compound, symmetry, functional, result
MgGa2Te4, I-4, hybrid DFT (HSE06), calculated electronic band gap 2.17 eV
TlBi2O4Br, Amm2, r2SCANh, calculated electronic band gap 1.41 eV
Zn2TiGeN4, I-4, DFT (r2SCAN), volume 11.7 Å^3/atom
Rb3FeCl5, Cmcm, r2SCAN+rVV10, crystallographic density D_x 3.29 g/cm3; energy above the convex hull of competing phases 53 meV per atom; crystal binding energy relative to isolated atoms 3.44 eV atom⁻¹
ZrIr, Cmcm, DFT (r2SCAN), E_f -0.94 eV atom⁻¹
MgBeSi2N4, Pc, DFT (r2SCAN), calculated electronic band gap 5.30 eV
LiAlSiO4, C222_1, hybrid DFT (HSE06), calculated direct gap E_g^dir 7.01 eV
YPt5, P6_3mc, DFT (r2SCAN), E_f -0.67 eV atom⁻¹